Simulation summary

Within r2SCAN+U, CaCl2-type platinic oxide is found to have a density of 11.73 g/cm³. Experimentally, PtO2 (phase not stated) has a density of 10200 kg/m³ (298 K).
Within r2SCAN+rVV10, ScZrF7 (space group I4/mmm) is found to have a density of 3.70 g/cm³ and a cohesive energy of 5.89 eV/atom.
ThFeCo4 (space group P-6m2) was studied in DFT (r2SCAN), where its density equals 10.03 g/cm³, its energy above competing phases equals 90 meV/atom, its cohesive energy equals 4.97 eV/atom and its states at Fermi level equals 1.39 per eV per atom.
Ti3Fe3BeSi2 (space group P-62m) was studied in DFT (r2SCAN), where its density equals 5.47 g/cm³, its energy above competing phases equals 50 meV/atom, its cohesive energy equals 5.07 eV/atom and its states at Fermi level equals 0.50 per eV per atom.
SrZr2NbN5 (space group P21/c) was studied in DFT (r2SCAN), where its density equals 5.32 g/cm³ and its cohesive energy equals 6.33 eV/atom.
Within DFT (r2SCAN), MgTi2Au (space group P21) is found to have a density of 7.43 g/cm³, an energy above competing phases of 70 meV/atom, a cohesive energy of 3.96 eV/atom and a states at Fermi level of 0.67 per eV per atom.
MoAgSbS (space group R3m) was studied in r2SCAN+rVV10, where its density equals 7.55 g/cm³ and its cohesive energy equals 3.97 eV/atom.
Ra2RhO5 (space group Pnma) was studied in DFT (r2SCAN), where its density equals 8.30 g/cm³, its energy above competing phases equals 25 meV/atom and its cohesive energy equals 4.67 eV/atom.
La6O8(O2) (space group P21/c) was studied in DFT (r2SCAN), where its density equals 6.43 g/cm³, its energy above competing phases equals 16 meV/atom and its cohesive energy equals 6.71 eV/atom.
Within r2SCAN+U, IrV2O6 (space group P-31m) is found to have a density of 7.32 g/cm³ and a states at Fermi level of 0.343 per eV per atom.
Within DFT (r2SCAN), AgScMoO5 (space group Cccm) is found to have a density of 4.05 g/cm³, an energy above competing phases of 45 meV/atom and a cohesive energy of 5.63 eV/atom.
Ti6NbGa (space group Amm2) was studied in DFT (PBEsol), where its density equals 5.70 g/cm³, its energy above competing phases equals 78 meV/atom and its states at Fermi level equals 1.11 per eV per atom.
Within DFT (r2SCAN), BaAl2O3(TeO3) (space group P-1) is found to have a density of 4.67 g/cm³, an energy above competing phases of 59 meV/atom and a cohesive energy of 5.50 eV/atom.
Within r2SCAN+rVV10, LaYHfSe5 (space group P21/c) is found to have a density of 6.93 g/cm³, an energy above competing phases of 138 meV/atom and a cohesive energy of 5.47 eV/atom.
Within r2SCAN+rVV10, FrDy2AlO5 (space group P21/c) is found to have a density of 7.02 g/cm³ and an energy above competing phases of 75 meV/atom.
Within r2SCAN+U, AgFe4F14 (space group Pnnm) is found to have a density of 4.23 g/cm³ and an energy above competing phases of 49 meV/atom.
RhMo2Te4 (space group P-1) was studied in r2SCAN+rVV10, where its density equals 7.63 g/cm³, its energy above competing phases equals 9 meV/atom, its cohesive energy equals 4.32 eV/atom and its states at Fermi level equals 0.36 per eV per atom.
Li2CoN (space group Immm) was studied in DFT (PBEsol), where its density equals 3.31 g/cm³, its energy above competing phases equals -23 meV/atom and its states at Fermi level equals 0.39 per eV per atom.
Within r2SCAN+rVV10, TiSiOF6 (space group Cc) is found to have a density of 2.92 g/cm³, an energy above competing phases of 40 meV/atom and a cohesive energy of 5.44 eV/atom.
Within DFT (r2SCAN), Be2B2O5 (space group C2) is found to have a density of 3.19 g/cm³, an energy above competing phases of 75 meV/atom and a cohesive energy of 6.45 eV/atom.
Mg4Co8Si16O39(OCN)F9 (space group P1) was studied in r2SCAN+U+rVV10, where its density equals 2.73 g/cm³ and its energy above competing phases equals 38 meV/atom.
Mg3W5Ag2 (space group P4/nmm) was studied in DFT (r2SCAN), where its density equals 11.65 g/cm³ and its energy above competing phases equals 33 meV/atom.
Within r2SCAN+rVV10, Ag2InSbO6 (space group Imma) is found to have a density of 7.10 g/cm³, an energy above competing phases of 84 meV/atom, a cohesive energy of 3.95 eV/atom and a states at Fermi level of 0.24 per eV per atom.
Within DFT (r2SCAN), MoNi4P (space group Pnma) is found to have a density of 8.83 g/cm³, an energy above competing phases of 65 meV/atom, a cohesive energy of 4.85 eV/atom and a states at Fermi level of 0.72 per eV per atom.
Within DFT (r2SCAN), Ag5Au3Si2 (space group P21/m) is found to have a density of 10.97 g/cm³, an energy above competing phases of 33 meV/atom, a cohesive energy of 3.42 eV/atom and a states at Fermi level of 0.23 per eV per atom.
Within DFT (r2SCAN), UNb3 (space group P21/m) is found to have a density of 11.63 g/cm³, an energy above competing phases of 14 meV/atom, a cohesive energy of 6.18 eV/atom and a states at Fermi level of 1.50 per eV per atom.
Within DFT (r2SCAN), Ti4Ta3Mn (space group Im-3m) is found to have a density of 9.61 g/cm³, an energy above competing phases of 128 meV/atom, a cohesive energy of 5.64 eV/atom and a states at Fermi level of 1.26 per eV per atom.
Within DFT (r2SCAN), Rb4Ti2NH2OF15 (space group P1) is found to have a density of 3.34 g/cm³, an energy above competing phases of 10 meV/atom and a cohesive energy of 4.37 eV/atom.
Within DFT (r2SCAN), Fe6PdCuAl8 (space group R3m) is found to have a density of 5.68 g/cm³, an energy above competing phases of 41 meV/atom, a cohesive energy of 4.34 eV/atom and a states at Fermi level of 0.55 per eV per atom.
Within r2SCAN+rVV10, Si2Se3 (space group C2/m) is found to have a density of 3.71 g/cm³, an energy above competing phases of 9 meV/atom and a cohesive energy of 3.99 eV/atom.
Within r2SCAN+U, Cu3MgO4 (space group Pmm2) is found to have a density of 5.83 g/cm³ and an energy above competing phases of 39 meV/atom.
Fr2SrCdAt6 (space group P21/c) was studied in r2SCAN+rVV10, where its density equals 6.46 g/cm³ and its energy above competing phases equals 37 meV/atom.